Cs3RbPb4I12 (Pm)
functional: MACE-MPA-0 (machine-learned potential)
formation energy per atom: -1.19 eV atom⁻¹

ordered SrS₀.₅Te₀.₅ (P4/nmm)
functional: r²SCAN
average ε∞: 4.826
long-wavelength index of refraction (isotropic average): 2.197

VMoS4 (Pm)
functional: SCAN+rVV10
formation energy per atom: -1.02 eV atom⁻¹

ordered W₀.₇₅Mo₀.₂₅S₀.₇₅Se₁.₂₅ (P3m1)
functional: HISS
calculated VBM–CBM gap: 1.10 eV

Ba1 O6 Ta2 (P4/mmm)
functional: mBEEF
V/N: 14.1 Å^3/atom

CsRb3Br8 (Cm)
functional: GGA-PBEsol
V/N: 41.0 Å^3/atom

Hg1 In1 N1 O1 (Pmc2₁)
functional: MACE-MPA-0 (machine-learned potential)
V/N: 17.3 Å^3/atom

HfZr3Cl8 (R3m)
functional: r2SCAN+D3(BJ)
hole effective mass (harmonic mean over directions): 0.638 m_e
highest phonon frequency at q = 0 for the cell used in the calculation: 340.0 cm-1
ΔE_mix vs. R3m ZrCl₂ and R3m HfCl₂: -0.184 meV/atom